Simulation summary

According to PBE0@PBE, In2GaAl3N6 (space group Cm) has a calculated smallest direct gap of 3.262 eV.
According to GGA-PBE, MgCaO2 (space group R-3m) (+2% biaxial strain in the (11-20) plane, other dimensions held) has a calculated smallest direct gap of 3.772 eV.
At the r²SCAN+rVV10 level, ordered Si₀.₅Sn₀.₅ (space group No. 186) shows a calculated smallest direct gap of 0.431 eV.
According to SCAN, a sheet of YGe2SbS5 has a calculated smallest direct gap of 1.002 eV.